DFT results

Within PBEsol + spin-orbit coupling, Nb2MoSn (P4_2/mmc) is found to have a Tc with μ* = 0.10 of 1.3 K and a Tc with μ* = 0.16 of 0.24 K.

Within r2SCAN, BaGa4 (I4/mmm) is found to have a Tc with μ* = 0.10 of 0.75 K and a Tc with μ* = 0.16 of 0.13 K.

Ti3Ir2Ga3 (P-62m) was studied in PBEsol + spin-orbit coupling, where its Tc with μ* = 0.10 equals 0.18 K and its Tc with μ* = 0.16 equals 0.00 K.

SrPtAs (P6_3/mmc) was studied in PBEsol + spin-orbit coupling, where its Tc with μ* = 0.10 equals 4.2 K and its Tc with μ* = 0.16 equals 2.3 K.

Within r2SCAN, ThRh2 (P6_3/mmc) is found to have a Tc with μ* = 0.10 of 0.00 K and a Tc with μ* = 0.16 of 0.00 K.

Sr3Ir4Sn4 (I-43m) was studied in r2SCAN, where its Tc with μ* = 0.10 equals 3.5 K and its Tc with μ* = 0.16 equals 1.6 K.

Within r2SCAN, BaMg2Au2 (I4/mmm) is found to have a Tc with μ* = 0.10 of 0.00 K and a Tc with μ* = 0.16 of 0.00 K.

Within PBEsol + spin-orbit coupling, Hf3Ge2 (P4/mbm) is found to have a Tc with μ* = 0.10 of 0.56 K and a Tc with μ* = 0.16 of 0.00 K.

Within r2SCAN, SrAg2Si2 (I4/mmm) is found to have a Tc with μ* = 0.10 of 0.00 K and a Tc with μ* = 0.16 of 0.00 K.

Within PBEsol + spin-orbit coupling, Sc4GeTe3 (Cmmm) is found to have a Tc with μ* = 0.10 of 0.00 K and a Tc with μ* = 0.16 of 0.00 K.

Within r2SCAN, Ta3C2 (R-3m) is found to have a Tc with μ* = 0.10 of 0.74 K and a Tc with μ* = 0.16 of 0.00 K.

Within r2SCAN, hexagonal Pd2Ge (P-62m) is found to have a Tc with μ* = 0.10 of 0.00 K and a Tc with μ* = 0.16 of 0.00 K.

TaW (Cmmm) was studied in r2SCAN, where its Tc with μ* = 0.10 equals 1.2 K and its Tc with μ* = 0.16 equals 0.24 K.

Sc3Rh5B2 (P4/mbm) was studied in r2SCAN, where its Tc with μ* = 0.10 equals 0.00 K and its Tc with μ* = 0.16 equals 0.00 K.

MgPt3 (Pm-3m) was studied in PBEsol + spin-orbit coupling, where its Tc with μ* = 0.10 equals 1.7 K and its Tc with μ* = 0.16 equals 0.49 K.

Within r2SCAN, half-Heusler MgNiBi is found to have a Tc with μ* = 0.10 of 0.00 K and a Tc with μ* = 0.16 of 0.00 K.